We ran PBE+D3(BJ) on ZrSnSe2S2 in P3m1 (4 + 4 superlattice) (remark: doubtful: the gap is so narrow that the bands may be inverted) and found that its hole conductivity effective mass (directional harmonic mean) is 0.260 mₑ.
We ran DFT-LDA on LaYSc2O6 in P-6m2 (2 + 2 superlattice) and found that its hole conductivity effective mass (directional harmonic mean) is 1.969 mₑ.
We ran DFT (PBEsol) on niobium dioxyfluoride in P4/mmm (remark: doubtful) and found that its hole conductivity effective mass (directional harmonic mean) is 1.711 mₑ.
When Al3PSbAs in Pmm2 (1 + 1 superlattice) is calculated with DFT (r2SCAN), the hole conductivity effective mass (directional harmonic mean) is 0.319 mₑ.
We ran DFT (PBE) on BaSrZn2N2F2 in P21/m (2 + 2 superlattice) and found that its hole conductivity effective mass (directional harmonic mean) is 0.818 mₑ.
When AlIn2GaN4 in Pm (2 + 2 superlattice) is calculated with DFT (r2SCAN), the hole conductivity effective mass (directional harmonic mean) is 0.351 mₑ.
We ran DFT (r2SCAN) on calcium bromide chloride in P2/m (1 + 1 superlattice) and found that its hole conductivity effective mass (directional harmonic mean) is 2.253 mₑ.
We ran DFT-LDA on Sn2Ge2Se2TeS in Pm (2 + 2 superlattice) and found that its hole conductivity effective mass (directional harmonic mean) is 0.503 mₑ.
We ran GLLB-SC on In2GaAlAs2P2 in Pmm2 (3 + 3 superlattice) and found that its hole conductivity effective mass (directional harmonic mean) is 0.209 mₑ.
When LiSbSe2 in Pmmn is calculated with DFT (PBE) (remark: doubtful), the hole conductivity effective mass (directional harmonic mean) is 0.059 mₑ.
When GaAlSbAs in Pm (1 + 1 superlattice) is calculated with LAK, the hole conductivity effective mass (directional harmonic mean) is 0.145 mₑ.
When wurtzite ZnSe in P63mc is calculated with DFT (r2SCAN), the hole conductivity effective mass (directional harmonic mean) is 0.335 mₑ. Measurements on ZnSe (F-43m) find a hole mass of 0.6 m_e (density-of-states).
We ran DFT (PBE) on Y4AlInN6 in Pmmm (1 + 1 superlattice) and found that its hole conductivity effective mass (directional harmonic mean) is 0.424 mₑ.
We ran DFT-LDA on wurtzite gallium phosphide in P63mc and found that its hole conductivity effective mass (directional harmonic mean) is 0.249 mₑ. Experimentally, GaP (sphalerite, F-43m) has a hole mass of 0.67 m_e.
We ran optB86b-vdW on GaAlO3 in Cm and found that its hole conductivity effective mass (directional harmonic mean) is 3.810 mₑ.
We ran DFT (PBEsol) on Al2LaYO6 in R32 (1 + 1 superlattice) (remark: doubtful) and found that its hole conductivity effective mass (directional harmonic mean) is 0.984 mₑ.
When LaScO3 in P63/mmc is calculated with PW91, the hole conductivity effective mass (directional harmonic mean) is 1.944 mₑ.
When Sc2TaNbO8 in P2 (1 + 1 superlattice) is calculated with DFT (r2SCAN) (remark: doubtful), the hole conductivity effective mass (directional harmonic mean) is 2.593 mₑ.
When Sn4SSeTe2 in Pm is calculated with rev-vdW-DF2, the hole conductivity effective mass (directional harmonic mean) is 0.175 mₑ.
When InGaP2 in Pmc21 (1 + 1 superlattice) is calculated with DFT (PBEsol), the hole conductivity effective mass (directional harmonic mean) is 0.151 mₑ.
When In3GaTe2SeS in P3m1 (1 + 1 superlattice) is calculated with r²SCAN+D3(BJ), the hole conductivity effective mass (directional harmonic mean) is 0.293 mₑ.
When Zn2Cd2S2TeSe in Fmm2 (1 + 1 superlattice) is calculated with DFT (PBE), the hole conductivity effective mass (directional harmonic mean) is 0.206 mₑ.
When W2SSe3 in P3m1 is calculated with RPBE, the hole conductivity effective mass (directional harmonic mean) is 0.748 mₑ.
We ran DFT (r2SCAN) on MgCdGe2As4 in P2221 (2 + 2 superlattice) and found that its hole conductivity effective mass (directional harmonic mean) is 0.115 mₑ.